Computed values

S<sub>3</sub>TeZn<sub>4</sub> [Amm2], antimony incorporated on the tellurium sublattice (Sb<sub>Te</sub>), 1 of 4 replaced by DFT (r2SCAN) => total spin magnetic moment of the cell 0.926 μ_B, highest spin moment of any atom 0.207 μ_B
AsCa<sub>2</sub>Cu<sub>2</sub>P [P-6m2], (11-20) face, 8.1 Å thick by DFT (r2SCAN) => ionization potential (IP) 3.79 eV
AgS<sub>2</sub> [P2/c], neutral silver monovacancy (V<sub>Ag</sub>) (site 1 of 2), 24-site supercell by DFT (r2SCAN) => calculated energy of the lowest unoccupied state relative to the highest occupied state 0.000 eV
InLa<sub>12</sub>Sn<sub>3</sub> [P4/mmm], gallium incorporated on the tin sublattice (Ga<sub>Sn</sub>) (site 1 of 2), 1 of 6 replaced by DFT (r2SCAN) => lattice parameter along the a axis 5.043 Å, c 20.14 Å, doped-site bond distance d<sub>avg</sub>, averaged over the 12 nearest neighbours 3.523 Å, change in average atomic volume -0.733 %
AlPd [P2<sub>1</sub>3], vanadium incorporated on the palladium sublattice, 3.12% V-doped by optB88-vdW (remark: doubtful) => DOS within ~0.4 eV of E<sub>F</sub> 0.319 states/eV per atom
Ga<sub>3</sub>NiSn<sub>2</sub>Y<sub>3</sub> [P-62m] by hybrid DFT (HSE06) => DOS within ~0.2 eV of E<sub>F</sub> 0.388 states/eV per atom
AuMgZn<sub>2</sub> [I-4m2], (100) face, 6.1 Å thick by AM05 => specific surface energy 1.33 J m⁻²
C<sub>2</sub>O<sub>2</sub>Rb [P-1], arsenic incorporated on the carbon sublattice (As<sub>C</sub>), 1 of 12 replaced by DFT (PBEsol) (remark: doubtful: it relaxed to a cell whose proportions differ from the given one's by over 8%) => calculated largest spacing between adjacent energy levels near the Fermi level 1.929 eV, calculated energy of the lowest unoccupied state relative to the highest occupied state 0.410 eV